| Compound | Space group | Theory | Result |
|---|---|---|---|
| CaPd2PtB | P4/mmm | r²SCAN | states at Fermi level with spin-orbit coupling 0.57 per eV per atom |
| HfTi5C6 | C2/m | r²SCAN | shear modulus 188 GPa; Young's modulus 454 GPa; Poisson ratio 0.21; density 6.42 g/cm³; hydrostatic bulk modulus 257 GPa; universal anisotropy index 0.00 |
| MgIn2Se4 (magnesium indium selenide) | I-42m | r2SCAN+rVV10 | formation energy -0.91 eV per atom |
| CeIrSi3 | I4mm | r²SCAN | mean Bader charge (Ce) 1.56 e; mean Bader charge (Ir) -2.34 e; mean Bader charge (Si) 0.26 e |
| C2H8N2 | P21/c | r2SCAN+rVV10 | formation energy -0.21 eV per atom |
| YNiPdGe2 | I-4m2 | r²SCAN | plasma frequency 5.07 eV; rms Fermi velocity 5.29 ×10⁵ m/s; resistivity times mean free path 11.1 ×10⁻¹⁶ Ω m²; lowest plasma frequency 4.39 eV; highest plasma frequency 6.21 eV; resistivity times mean free path along best axis 8.06 ×10⁻¹⁶ Ω m² |
| Y2Cu3Ga6 | P-62m | r²SCAN | bulk modulus 94 GPa |
| La4Ag2C | C2/m | r²SCAN | shear modulus 15.9 GPa; Young's modulus 42.7 GPa; Poisson ratio 0.34; density 6.67 g/cm³; hydrostatic bulk modulus 44.0 GPa; universal anisotropy index 0.68 |
| Cu3Ag | P-1 | r²SCAN | field gradient Vzz (Ag) 1.10 ×10²¹ V/m²; field gradient's asymmetry (Ag) 0.26 |
| PdAu4Zn3 | I4/mmm | r²SCAN | mean interband ε2 from 800 to 2500 nm 34 |
| Co2OF3 | C2/m | r2SCAN+U | nearest neighbours (Co–O) 1.74 Å; nearest neighbours (Co–F) 1.99 Å |
| K2Be(SeO4)2·2H2O | P21/c | r²SCAN | energy above hull 0.0 meV/atom; cohesive energy 3.92 eV/atom; density 2.69 g/cm³ |
| NiFeSi2O6 | C2/c | r2SCAN+U | formation energy -2.43 eV per atom |
| La3Al2Ge4 | C2/m | r²SCAN | shear modulus 29.0 GPa; Young's modulus 76.2 GPa; Poisson ratio 0.31; density 5.90 g/cm³; hydrostatic bulk modulus 65.2 GPa; universal anisotropy index 2.1 |
| ScHTe | P-6m2 | r²SCAN | elastic constant (C11) 146 GPa; elastic constant (C12) 48.5 GPa; elastic constant (C13) 43.1 GPa; elastic constant (C33) 162 GPa; elastic constant (C44) 66.2 GPa |
| Cs2Sc2PaS6 | C2/m | r2SCAN+rVV10 | electron effective mass 1.30 electron masses |